* MnFeCo2 (I-4m2), Ni substituting for Co (site 2 of 2), 10% Ni: r²SCAN density of states within about 0.4 eV of the Fermi level 0.954 states/eV per atom, spin polarisation near the Fermi level -47.36 %, net spin moment of the cell 45.42 μB, largest spin moment on one atom 3.238 μB
* V4C3 (Cmmm): optB88-vdW density of states within about 0.4 eV of the Fermi level 0.609 states/eV per atom
* trigonal CoAl$_6$Ge$_2$ (P31m), neutral antisite aluminum on the germanium sublattice, 27 atoms per supercell, pure elements as reference: vdW-DF2 (remark: doubtful: it includes the strain energy of another functional's geometry) defect formation energy -0.4 eV
* trigonal CoPt$_2$Ni$_2$Si$_4$ (P3m1): HISS computed band gap 0.0 eV
* Ti3VGeSi7 (P2), neutral Si vacancy (site 6 of 7), 36-atom cell: HSE density of states within about 0.4 eV of the Fermi level 0.306 states/eV per atom
* In4PAsSb2 (P3m1), (11-20) surface, 8.8 Å film: r²SCAN ionization potential 5.1 eV
* zinc-blende aluminum phosphide (F$\bar{4}$3m): HSE06@PBE computed band gap 2.3 eV [experimental value: band gap = 2.5 eV (sphalerite, 298 K)]
* triclinic CsMnTe$_2$ (P$\bar{1}$), neutral tellurium vacancy defect (8-fold site), 32 atoms per supercell, pure elements as reference: PET-OMat-S (machine-learned potential) defect formation energy 1.1 eV
* tetragonal Ti$_2$Ga$_3$ (P4/m), (100) facet, 21.7 Å thin film: GGA-PBEsol work function 4.1 eV
* hexagonal Ti$_2$ZnN (P6$_3$/mmc), silicon substituting for zinc, 12.5% Si doping: r²SCAN lattice constant a 3.000 Å, lattice constant c 13.23 Å, mean distance from the doped site to its 12 nearest neighbours 2.873 Å, change in volume per atom -0.894 %
* hexagonal Cd$_3$SSe$_2$ (P6$_3$mc): HSE energy of formation -0.8 eV per atom
* tetragonal V$_4$CoNi$_4$ (I4/mmm): r²SCAN energy of formation -0.1 eV per atom
* monoclinic NiGa$_2$Al (P2$_1$/m), neutral antisite aluminum on the nickel sublattice, 24 atoms per supercell: GGA-PBEsol density of states within about 0.4 eV of the Fermi level 0.325 states/eV per atom
* hexagonal zirconium diselenide (P6$_3$/mmc), neutral selenium vacancy defect (site 2 of 2), supercell of 36 atoms, under selenium-rich conditions: r2SCAN+D3(BJ)-ATM (remark: doubtful: it includes the strain energy of another functional's geometry) defect formation energy 2.1 eV
* orthorhombic Y$_3$CuO (Cmcm), (100) facet, 7.1 Å thin film: BEEF-vdW (remark: doubtful: it includes the strain energy of another functional's geometry) surface energy 1.2 J/m²
* cubic HfFe$_5$ (F$\bar{4}$3m), neutral carbon at an interstitial site, supercell of 24 atoms, under iron-rich conditions: HSE (remark: doubtful: it includes the strain energy of another functional's geometry) defect formation energy 1.3 eV
* tetragonal PdCu$_{19}$ (P4/mmm), lithium substituting for copper (site 3 of 8), 5.26% Li doping: r²SCAN density of states within about 0.4 eV of the Fermi level 0.299 states/eV per atom
* monoclinic Sn$_4$PtS$_{10}$ (C2/m), isolated sheet, layer number N = 1: r2SCAN+D3(BJ) ionization potential 6.7 eV
* orthorhombic Ba$_2$CaS$_3$ (Immm), (100) facet, 8.6 Å thin film: HSE mean distance to the nearest neighbour 2.853 Å, distance between the film's outermost nuclei 6.557 Å, shortest distance between two atoms 2.670 Å
* orthorhombic BiInSe$_3$ (Pnma), (010) facet, 6.1 Å thin film: HSE12s (remark: doubtful: the step to a band edge, which was taken from another method's bands, may not hold here) computed smallest direct gap 2.227 eV
* cubic HfZr$_3$O (Pm$\bar{3}$m): HSE12 density of states within about 0.4 eV of the Fermi level 0.497 states/eV per atom
* Fe6PdPt3Ni4 (P1): GGA-PBEsol density 12.21 g/cm³, mean distance to the nearest neighbour 2.528 Å, lattice constant a 4.503 Å, lattice constant b 6.781 Å, lattice constant c 6.863 Å, mean distance from Pt to its 12 nearest neighbours 2.595 Å
* tetragonal Ti$_2$IrRh$_5$ (I4/mmm): DFT-LDA density of states within about 0.4 eV of the Fermi level 0.889 states/eV per atom
* ZnSnSiO5 (C2/c): GGA-PBEsol (remark: doubtful) hole mass (harmonic mean over directions) 1.393 m_e
* hexagonal magnesium germanide (P$\bar{6}$2m), (10$\bar{1}$0) facet, 18.5 Å thin film: HSE12 (remark: doubtful: it includes the strain energy of another functional's geometry) surface energy 0.9 J/m²
* tetragonal BaYCo$_4$P$_4$ (P4/mmm), (101) facet, 3.5 Å thin film: HISS computed band gap 0.0 eV
* tetragonal Cr$_5$MoGe$_2$ (P$\bar{4}$m2): SevenNet-l3i5 (machine-learned potential) bulk modulus 226 GPa
* trigonal ordered Ga$_{0.125}$Al$_{0.875}$Sb (P3m1), titanium substituting for aluminum (site 3 of 7), 1 in every 21 substituted: GGA-PBEsol net spin moment of the cell 1 μB, largest spin moment on one atom 0.838 μB
* monoclinic Zr$_2$CoNi (P2$_1$/m), (010) facet, 4.0 Å thin film: EAM (force field) surface energy 2.0 J/m²
* monoclinic TiCo$_2$NiSi$_2$ (P2$_1$/m): r²SCAN density of states within about 0.4 eV of the Fermi level 0.609 states/eV per atom
* tetragonal ZrRh$_5$P (P4/mmm), neutral hydrogen at an interstitial site, 28 atoms per supercell, pure elements as reference: r²SCAN defect formation energy -0.2 eV
* Ba3HfTi2O9 (P-3m1): DD-RSH-CAM computed widest gap near the Fermi level 4.825 eV, computed gap between filled and empty levels 4.825 eV